Computed values

formula & symmetry & system & functional & remark & result \\
\hline
MoOF$_{4}$ & P2$_{1}$/c, monoclinic & - & optB88-vdW//rev-vdW-DF2 & not checked against measurements; has imaginary modes & formation enthalpy at 298 K in the harmonic approximation, referenced to solid Mo, O$_{2}$ gas at 1 bar and F$_{2}$ gas at 1 bar -2.574 eV per atom \\
the gas-phase reaction Sn(SiH3)Cl3 → Sn(SiH3)Cl2 + Cl & - & - & ωB97M-V//PBE0-D3(BJ) & - & reaction enthalpy for bond cleavage at 298 K 363.3 kJ mol⁻¹; Δ$_{r}$G (298 K, 1 bar) 319 kJ mol⁻¹; Δ$_{r}$G (500 K, 1 bar) 289 kJ mol⁻¹; Δ$_{r}$G (700 K, 1 bar) 258 kJ mol⁻¹ \\
gaseous AsHCl2⁻ & - & doublet, anion of: dichloroarsine & ωB97X-D3(BJ) & - & zero-point energy correction 0.233 eV \\
Al2CuMg & Cmcm & - & PBEsol + Boltzmann transport & the same calculation in r2SCAN missed its lab check & ρ$_{a}$(295 K), phonon-limited 5.19 μΩ cm; electron-phonon resistivity at 295 K along [010] 8.15 μΩ cm; electrical resistivity due to phonon scattering at 295 K, current along c 4.67 μΩ cm; phonon-limited electrical resistivity at 295 K, averaged over directions 5.66 μΩ cm \\
MgO & - & H$_{\mathrm{i}}$-H$_{\mathrm{i}}$ pair, charge -1, spin 1/2, about D2h symmetry, nucleus: Mg with 6 O at 2.05 to 2.12 Å, 3.88 Å from the atom with the most spin, mean of 4 alike & r2SCAN on HSE06 geometries & this charge is never the stable one & C$_{Q}$(²⁵Mg) -1.94 MHz; ∫(ρ↑ − ρ↓) dV over the atom's Voronoi cell 0.002 electrons \\
atomic Al adsorbed on Al/Rh-terminated RhAl(110) & - & - & rev-vdW-DF2 & this method missed its lab check & formation energy relative to Al(s) -0.60 eV \\
amorphous In-Ga-Zn oxide (In:Ga:Zn = 10:1:1) & - & nearest metal to an H on metal at an O vacancy holding one H (charge -1; with two electrons trapped on metals) & HSE06 ΔSCF on r2SCAN geometries & not checked against measurements; a learned potential made the glass; without the cell's charged background, about 0.2 eV higher per unit of positive charge; most sites may ionize in a larger cell; some sites include a lasting rearrangement of the glass; most sites are probably less stable than at charge +1 & In 3d BE shift vs. the defect-free film's In mean (average of 7 In sites) 0.14 eV; minimum In 3d core-level binding-energy shift over 7 In sites (relative to the In mean in the defect-free film) -0.03 eV; highest In 3d core-level shift among 7 In sites, relative to the mean In 3d binding energy of the defect-free film 0.37 eV \\
clean Ru(0001) surface & - & reaction Ru(PhEt)(Et-chd) → Ru(PhEt)* + Et-chd* (Ru(PhEt)(Et-chd) = (1-ethyl-1,4-cyclohexadiene)(ethylbenzene)ruthenium) at a full inhibitor layer of bis(dimethylamino)dimethylsilane (bound by SiMe2(NMe2)2 → SiC6H17N2* + ½ H2; 1.9 per nm²), 1.57 nm² cell, gas at 10 Pa & transition-state theory on rev-vdW-DF2//r2SCAN+rVV10 & not checked against measurements; a by-product's leaving isn't counted; a higher saddle may lie on the way; a spectator ligand has slipped on or left its metal; from a constrained structure, not a true saddle; the inhibitors move aside, over an unknown barrier; with estimated vibrations & log10(r$_{net}$ / s⁻¹) per site at 150 °C, competing reactions neglected -33.2; log10(r$_{net}$ / s⁻¹) per site at 250 °C, competing reactions neglected -26.9; log10(r$_{net}$ / s⁻¹) per site at 350 °C, competing reactions neglected -22.6 \\
MIM structure with a monoclinic HfO$_{2}$(001) dielectric and TiN(111) electrodes & - & O atom (bonded to 1 Hf at 2.06 Å and 3 Ti at 2.12 to 2.19 Å; 1.2 Å outside the electrode's outer plane) in a stack & LAK ΔSCF on r2SCAN geometries & atoms' shifts narrowly missed their lab check; one small model of the interface; the oxide's binding energies are probably too high & O 1s BE (vs. E$_{F}$, calibrated to one measured line) 531.32 eV \\
dissociation of adsorbed N$_{2}$H$_{4}$ into adsorbed NH$_{2}$NH and H on Mo(321) & - & - & RPBE//rev-vdW-DF2 & not checked against measurements & energy change of the surface reaction, each species adsorbed on its own -1.03 eV \\
gas-phase dissociation BHMe2 → BHMe + CH3 & - & - & ωB97M-V//ωB97X-D3(BJ) & not checked against measurements & energy required to break the bond at T = 0 K 4.53 eV \\
hydroxyl-terminated α-Al$_{2}$O$_{3}$(0001) at a bridging OH coverage of 15.3 nm⁻² & - & F atom (in C2F3O2; bonded to C; accepting an H bond from O; one of 3 alike) of the adsorbed product of the step OH* + CF3COOH → O2CCF3* + H2O, coverage 0.73 per nm² & HSE06 ΔSCF on r2SCAN+rVV10 geometries & its lab check passed, but had no case like this; the product may have lower forms & F 1s core ionization energy (relative to the vacuum level of the surface with no adsorbate, calibrated using one experimental peak) 692.54 eV \\